DFT results

Task: estimate the r2SCAN+U+rVV10 result for spinel Li2MnCl4.
Answer: volume 20.3 Å³/atom